Formula	Symmetry	Functional	Remark	Total magnetic moment per atom [μ_B/atom]
potassium lead manganese sulfide (K₂PbMnS₄)	#23	r2SCAN	-	0.38
Sc₃GeB	#221	PBE	-	0.00
Ta₃Co₂B₃Te	#12	r²SCAN+rVV10	-	0.00
sodium hydride (NaH)	#194	PBE	-	0.00
zinc iron indium oxide (ZnFeInO₄)	#160	r²SCAN+U	-	0.00
K2CN2	I4/mmm	r²SCAN+rVV10	-	0.00
WO2(TeO3)	C2	r²SCAN+D4	-	0.00
actinium manganese iron oxide (Ac₂MnFeO₆)	#2	HSE06	-	0.00
scandium nickel silicide (Sc₂Ni₂Si)	#64	r2SCAN	-	0.00
MgSnO3	R3c	vdW-DF-cx	-	0.00
Rb2OsO4	C2/m	r2SCAN	-	0.00
CaMn(CO₃)₂	#14	r²SCAN+U	-	0.00
lutetium iron silicide (Lu₃Fe₂Si₃)	#63	r2SCAN	-	0.00
copper iron chromium oxide (Cu₅Fe₂Cr₃O₁₀)	#12	HSE06	-	0.00
sodium titanium oxide (NaTi₂O₄)	#119	r2SCAN	the magnetic order is undecided	0.14
Ba2Fe3O7	R3m	r²SCAN+U	-	0.00